Crystal	Space group	Case	Method	Remark	Result
HF on unpassivated Si(111) (2×2) with adatoms and rest atoms	-	coverage 0.65 per nm², reacted: split into F (on Si) and H (on Si), 1 F-H bond opened	rev-vdW-DF2//r²SCAN+rVV10	the same calculation in r2SCAN+rVV10 missed its lab check; other products may be lower	adsorption energy with surface reaction, referenced to the gas-phase molecule (exothermic negative) -2.47 eV
model native oxide of Cu: Cu2O(100), bridging OH coverage 5.6 per nm²	-	reaction butanal → butanal* (bound by its C and its O), 1.43 nm² surface unit cell, gas-phase pressure of 10 Pa	transition-state theory on rev-vdW-DF2//r²SCAN+rVV10	this method missed its lab check on sticking probabilities	Arrhenius E_a of the reaction from the adsorbed state at 250 °C 0.84 eV; common logarithm of the forward reaction rate coefficient (per second, from the adsorbed state) at 250 °C 3.7; log10 of the back-reaction rate constant in s⁻¹ at 250 °C 5.0; log10 of the site-normalised forward rate (s⁻¹) at 250 °C, reverse step neglected -3.7
the Ir2Si-terminated MnP-type IrSi(101) / 7 atomic planes of Ta-terminated rock-salt TaN(111) / Ir2Si-terminated MnP-type IrSi(101) junction	-	listed from the bottom up, matched at 4:12:4 surface cells, strained by up to 3.1%, each crystal's close-packed rows turned from the last one's by 13° then 13°, the two leads aligned	r²SCAN	this method missed its lab check; an idealized interface; a layer is distorted or partly rebuilt; a lower structure may exist	work of adhesion, TaN and upper IrSi 5.27 J/m2
rutile cell of 8 TiO2 formula units in which tin replaces 1 of the titanium atoms	-	(001) film at -2% biaxial strain, space group Immm, the ideal rutile cell's axes a ≤ b, single domain at 0 K and fixed strain	LDA	the same calculation in r2SCAN+rVV10 missed its lab check; functionals disagree over twofold along one direction; functionals give different space groups; undoped rutile TiO2 comes out much too soft	mean zero-frequency dielectric permittivity ε(0) 190; static out-of-plane permittivity 157; static dielectric constant ε_0 in the a direction 206; b-axis static dielectric constant 206; static permittivity ε_c 157
gaseous SbOCl2	-	name: dichlorooxoantimony	ωB97M-V//ωB97X-D3(BJ)	-	E(cation, rearranged minimum) − E(cation, neutral geometry) -1.44 eV; energy change of the anion on relaxation from the neutral geometry -0.49 eV
the gas-phase reaction CHF3 → CF2 + HF	-	-	rev-vdW-DF2//PBE0-D3(BJ)	the same calculation in ωB97M-V missed its lab check on main-group barriers	Eyring activation enthalpy at 298 K (single step) 257.1 kJ mol⁻¹
Al-site Ga near the a-Al2O3/a-InGaZn4O7 interface	-	2.0 Å into the amorphous Al2O3 from interface 1, at a site bonded to 4 O, Fermi level at the VBM of amorphous InGaZn4O7, against α-Ga and fcc Al	HSE	one site in one model; a hybrid's energy for a metal is a doubtful reference; not checked against measurements	defect formation energy in charge state 0 2.88 eV
gaseous ScCl2(OEt)⁺	-	doublet, cation of: dichloro(ethoxo)scandium	ωB97X-D3(BJ)	-	Sc–Cl distance (center to ligand) 2.218 Å; internuclear separation R(Sc–O) 2.074 Å; Cl–Sc–Cl valence angle 120 °; Cl–Sc–O valence angle 106 °
AlCl3 adsorbed on Al-terminated RuAl(100) precovered with 3.1 (Cp) per nm²	-	surface cell area 1.61 nm²	rev-vdW-DF2	an adsorbed state may be short-lived	length of the longest Al-Cl bond within the adsorbed species 2.16 Å
the aqueous conversion of [Ti(C3H4O3)(OH)2(H2O)2] (distorted octahedral, singlet, ligand bound by 1 alcohol O and 1 carboxyl O) to [Ti(C3H4O3)(OH)2(H2O)] (trigonal bipyramidal, singlet, ligand bound by 1 alcohol O and 1 carboxyl O)	-	balanced by liquid water; ligand, in any protonation state: L-lactate	PBE0-D3(BJ)/SMD//B3LYP-D4 with no outer waters	not checked against measurements	standard Gibbs energy difference (products − reactants) at 25 °C 1.9 kJ mol⁻¹
beta-Si3N4	P63/m	Mn on Si's site	r²SCAN	-	μ_Mn in the PAW sphere at defect charge state q = -1 3.48 μB; μ_Mn in the PAW sphere at defect charge state q = -2 4.24 μB
ionizing electron–SiCl(SH) collision producing SiCl + SH⁺ + 2e in the gas phase	-	-	PBE0-D3(BJ)//ωB97X-D3(BJ)	not checked against measurements	E_th (thermochemical, 0 K) 13.98 eV
bare W(110)	-	reaction MoOCl4 → MoOCl3* + Cl* at a full inhibitor layer of butylphosphonic acid (bound by BuPO3H2 → PC4H10O3* + ½ H2; 5.4 per nm²), less one molecule per cell,, 1.48 nm² cell	r²SCAN+rVV10	not checked against measurements; the adsorbed precursor is ionized, so this holds only at about one per cell; the inhibitors move aside, over an unknown barrier; the reference layer relaxed to a lower form	reaction barrier from the adsorbed state 0.65 eV
indium-doped wurtzite GaN (16.7% of cation sites)	-	(0001) film, biaxial strain ε = +3%, one Ga40In8N48 quasirandom cell, no domain walls	LDA	the same calculation in r2SCAN+rVV10 missed its lab check	effective thin-film piezoelectric coefficient d33,f (substrate-clamped, along the surface normal) 4.17 pm/V
the Σ9 (114)[1-10] symmetric tilt grain boundary in L12 Al3Sc	-	-	r²SCAN	not checked against measurements	GBE 0.886 J/m2; excess volume per unit area 0.43 Å
lone Cd atom on a free-standing graphene membrane with a divacancy, 4 of its perimeter carbon atoms being replaced by N	-	-	RPBE on r²SCAN+rVV10 geometries	not checked against measurements; leaving the opening costs more	activation energy for penetration of the sheet from the site where it lands 0.91 eV
gas-phase reaction Ta(OMe)5 + HF → TaF(OMe)4 + MeOH	-	-	PBE0-D3(BJ)	-	magnitude of the imaginary vibrational frequency at the first-order saddle point 54 cm^-1; F···H separation in the TS structure for the bond undergoing scission 0.969 Å; Ta···O separation in the TS structure for the bond undergoing scission 2.007 Å; R_TS(O-H) for bond formation 1.533 Å; R_TS(Ta-F) for bond formation 2.887 Å
B at the Σ3 (112)[1-10] symmetric tilt grain boundary in bcc Mo	-	one solute atom per 0.73 nm²	RPBE	only its sign in r2SCAN was checked against measurements	Δ(2γ_int) per solute atom in the Rice-Wang model, solute in the as-cleaved position (negative = embrittling) -0.35 eV
loss of one H atom from adsorbed CH2N to the surface, forming HCN* and H*, on Si-terminated CoSi2(111)	-	-	rev-vdW-DF2	-	TS C···H distance (bond cleavage) 1.66 Å; TS imaginary mode frequency with a frozen slab (absolute value) 763 cm^-1; net adsorbate charge at the transition state from Bader analysis -1.37 e; zero-point energy correction to the forward activation energy -0.17 eV
2H-AlN	-	H interstitial neighboring a C dopant on a N site, charge -1, spin 1/2, about Cs symmetry, nucleus: Al with 4 N at 1.85 to 1.90 Å, 4.06 Å from the atom with the most spin, mean of 2 alike	DD-PBE0 on HSE06 geometries	this charge is never the stable one; the isotropic part lacks core polarization	²⁷Al Fermi contact coupling A_iso 15.1 MHz; b(²⁷Al) = (A_∥ − A_iso)/2 1.10 MHz
fourth intermediate in the aqueous cleavage of the Y-O bond of Y(OH)2(H2O)-OY(OH)2(H2O) (a cluster model of Y2O3) by H3PO4	-	3 further explicit waters, etchant at 1 mol/L, a path on which the metal first binds the new group; at this point: with the bond whole and a new group other than water on the metal	B3LYP-D4/C-PCM	-	Y–O distance to the leaving group 2.283 Å
(021) twin interface in monoclinic ZrO2	-	-	r²SCAN	a lower structure may exist; may depend on the cell's size	shortest O-O distance 2.44 Å; min. O–Zr distance, d_min 1.88 Å; shortest Zr-Zr distance 3.19 Å
amorphous TiO2 with 4.1 OH per nm², carrying the product of Ru(dmbd)(CO)3 → Ru(dmbd)(CO)2* + CO	-	reaction Ru(dmbd)(CO)2* + H2 → Ru(dmbd)(CO)2(H2) (which leaves the surface), 1.46 nm² cell	r²SCAN+rVV10	one patch of a glass that a learned potential made	d_TS(Ru–H) of the bond formed in the reaction 2.91 Å; d_TS(Ru–O) of the bond cleaved in the reaction 2.87 Å; lower limit on the imaginary-mode wavenumber at the TS 83 cm^-1; ZPE correction to the transition-state energy, relative to the separated reactants 0.05 eV
Ge(100)-(2×1), with one OH and one H on each dimer, and every OH on the same side of the row	-	band of the bend of OH bonded to Ge (4 modes per cell) at the reacting site before the step O-H* + HfCl4 → O-HfCl3* + HCl, 1.3 nm² cell	rev-vdW-DF2	not checked against measurements	surface-normal component of the infrared intensity per cell 120 km/mol